{"compound": "InGaZnO₄ in the amorphous state", "system": "In atom (neighbours O at 2.07, 2.07, 2.08, 2.19 and 2.37 Å; nearest metal In at 3.21 Å), defect-free quenched configuration #3", "method": "HSE06 ΔSCF on r2SCAN geometries", "remark": "not checked against measurements; a learned potential made the glass", "In 3d core-level binding energy shift relative to the In average in the defect-free film [eV]": -0.22}